| formula | symmetry | case | method | remark | ΔE_f [eV] |
|---|---|---|---|---|---|
| Sr5Al5Sn | P-6m2 | neutral B interstitial, 44-atom cell, from the pure elements | LDA | doubtful: it includes the strain energy of another functional's geometry | 1.60 |
| YCd2SbO6 | R3 | neutral Y vacancy, 40-atom cell, from the pure elements | PET-OMat-S (machine-learned potential) | - | 12.84 |
| LaFeAl₁₁ | P1̄ | neutral Al vacancy (next to 10 Al), 26-site supercell, all Δμ = 0 relative to the elemental phases | PET-OMat-S (machine-learned potential) | - | 0.35 |
| La₂Ir₅B₄ | Fmmm | neutral B vacancy, 33-site supercell, all Δμ = 0 relative to the elemental phases | r2SCAN | - | 1.11 |
| Sc₃SiSe₂ | C2/c | neutral Sc vacancy (site 2 of 2), 36-site supercell, all Δμ = 0 relative to the elemental phases | PET-OMAD-S (machine-learned potential) | - | 3.20 |
| Au₃Cu₅Sn₈ | P3m1 | neutral Au vacancy (site 1 of 3), 48-site supercell, all Δμ = 0 relative to the elemental phases | PBEsol | - | 1.02 |
| AuSn₂Sb | R3m | neutral interstitial Sn, 28-site supercell, all Δμ = 0 relative to the elemental phases | PBEsol | doubtful: the cell, or its vacuum, may be too small for this result | 0.20 |
| InGaS₂ | P6₃mc | neutral Ga vacancy, 32-site supercell, all Δμ = 0 relative to the elemental phases | LDA | doubtful: it includes the strain energy of another functional's geometry | 2.68 |
| Ni6Zn2Ge | P-62m | neutral Ge-on-Ni antisite (12-fold site), 27-atom cell, from the pure elements | PBEsol | - | 0.22 |
| Pt₅S₅Se₃Te₂ | P3m1 | neutral H at an interstitial site, 45-site supercell, all Δμ = 0 relative to the elemental phases | r2SCAN+D3(BJ) | - | 0.65 |
| SnGe10Si | Cm | neutral Si interstitial, 36-atom cell, from the pure elements | optB86b-vdW | doubtful: it includes the strain energy of another functional's geometry | 2.83 |
| SnSi₉ | I4̄ | neutral Si antisite on the Sn site, supercell of 40 atoms, under tin-rich conditions | PBEsol | - | -0.27 |
| LaTlI | - | neutral La vacancy in a sheet, 24-site supercell, all Δμ = 0 relative to the elemental phases | r2SCAN+D3(BJ)-ATM | doubtful: it includes the strain energy of another functional's geometry | 3.69 |
| PdTe | R-3m | neutral H interstitial, 28-atom cell, Te-rich | r2SCAN | doubtful: it includes the strain energy of another functional's geometry | 1.20 |
| Ba₂ZnSe₃ | Pnma | neutral interstitial Se, 48-site supercell, all Δμ = 0 relative to the elemental phases | HSE06 | - | 1.44 |
| Ti4SnBiN2 | P-6m2 | neutral Bi vacancy, 32-atom cell, from the pure elements | LDA | doubtful: it includes the strain energy of another functional's geometry | 1.11 |
| BaHAt | P4/nmm | neutral interstitial Ba, 24-site supercell, all Δμ = 0 relative to the elemental phases | HSE06 | doubtful: it includes the strain energy of another functional's geometry | 4.40 |
| Sr₄SbP₂ | I4̄2d | neutral Sb antisite on the P site, 28-site supercell, all Δμ = 0 relative to the elemental phases | MACE-MPA-0 (machine-learned potential) | - | 0.17 |
| CaCuF₆ | R3̄ | neutral Ca vacancy, 32-site supercell, all Δμ = 0 relative to the elemental phases | PET-OMat-S (machine-learned potential) | - | 12.68 |
| AgSnBi | R3̄m | neutral Ag antisite on the Sn site, 24-site supercell, all Δμ = 0 relative to the elemental phases | vdW-DF-cx | doubtful: it includes the strain energy of another functional's geometry | 0.63 |
| Ir₃Cu | C2/m | neutral Cu vacancy, supercell of 36 atoms, under iridium-rich conditions | r2SCAN+SOC | doubtful: it includes the strain energy of another functional's geometry | 1.48 |
| SnSi₇Ge₈ | Amm2 | neutral Si vacancy (site 3 of 4), 48-site supercell, all Δμ = 0 relative to the elemental phases | PET-OMat-S (machine-learned potential) | - | 2.62 |
| RbNaMg₂Bi₂ | P4mm | neutral Mg vacancy, 24-site supercell, all Δμ = 0 relative to the elemental phases | PBEsol | - | 1.98 |
| Ba8Rh3Ag | R-3m | neutral Ba vacancy (next to 1 Ag and 2 Rh), 24-atom cell, from the pure elements | optB88-vdW | doubtful: it includes the strain energy of another functional's geometry | 1.59 |
| MgY₃Cu₈ | Cm | neutral Cu vacancy (site 4 of 4), 36-site supercell, all Δμ = 0 relative to the elemental phases | PET-OMAD-S (machine-learned potential) | - | 1.23 |
| Mg4La5Ag | P4/mmm | neutral Mg-on-Ag antisite, 40-atom cell, from the pure elements | PBEsol | - | 0.47 |
| NiBiAsO5 | P-1 | neutral Ni-on-As antisite, 32-atom cell, from the pure elements | TM | doubtful: it includes the strain energy of another functional's geometry | 4.12 |
| Y₃CuO | Cmcm | neutral O vacancy, 30-site supercell, all Δμ = 0 relative to the elemental phases | LDA | doubtful: it includes the strain energy of another functional's geometry | 6.60 |
| TiCo | Pnma | neutral Ti vacancy, supercell of 32 atoms, under cobalt-rich conditions | r2SCAN | - | 2.66 |
| ZrZn₃ | Pm3̄m | neutral Zn antisite on the Zr site, supercell of 32 atoms, under zirconium-rich conditions | r2SCAN | - | 2.34 |
| SrPdTe | P6̄m2 | neutral Sr vacancy (site 1 of 2), 36-site supercell, all Δμ = 0 relative to the elemental phases | optB88-vdW | doubtful: it includes the strain energy of another functional's geometry | 2.91 |
| MgCdZn₆O₈ | P3m1 | neutral O vacancy (site 4 of 4), 32-site supercell, all Δμ = 0 relative to the elemental phases | r2SCAN | - | 3.65 |